Simulation summary

orthorhombic gallium vanadate (GaVO<sub>4</sub>) (#30) by HSE12s => calculated smallest direct gap 3.716 eV
cubic krypton (Kr) (#229) by rSCAN => calculated smallest direct gap 8.044 eV; vs measured: Kr (solid, Fm-3m): band gap = 11.7 eV
Mg2ZrPbO6 (R3), +1% biaxial strain in the (0001) plane by TASK => calculated smallest direct gap 3.642 eV
double perovskite UMgBa<sub>2</sub>O<sub>6</sub>, +3% biaxial strain in the (111) plane, other dimensions held by PBEsol+D4 => calculated smallest direct gap 2.080 eV
monoclinic C<sub>2</sub>H<sub>8</sub>FN<sub>4</sub>O<sub>4</sub>P (#9), at 4.5 GPa by r2SCAN+D3(BJ)-ATM => calculated smallest direct gap 5.417 eV
monoclinic Zn<sub>3</sub>NaKO<sub>4</sub> (#8), +0.75% biaxial strain in the (001) plane by HSE06 hybrid DFT => calculated smallest direct gap 2.852 eV
tetragonal AgBaNaGeS<sub>4</sub> (#82), on the lattice of NaBaAgSnS4 by DSH => calculated smallest direct gap 3.508 eV
MgI2, sheet by WC => calculated smallest direct gap 4.029 eV
Ag5PO4F2 (Amm2), +1.5% uniaxial strain along [100] by HSE06 hybrid DFT => calculated smallest direct gap 1.986 eV, energy relative to the unstrained cell 0.667 meV/atom, uniaxial stress, positive in tension 0.991 GPa
monoclinic TlH<sub>2</sub>N (#11), +1.5% biaxial strain in the (001) plane by HSE06 hybrid DFT (remark: doubtful: a label or description may not fit the structure that was computed) => calculated smallest direct gap 1.904 eV
tetragonal HZO (HfZrO<sub>4</sub>) (#115), +2.4% biaxial strain in the (001) plane by HSE06@PBE => calculated smallest direct gap 5.894 eV
orthorhombic SnHgCu<sub>2</sub>Se<sub>2</sub>S<sub>2</sub> (#42) by HSE06 hybrid DFT => calculated smallest direct gap 0.571 eV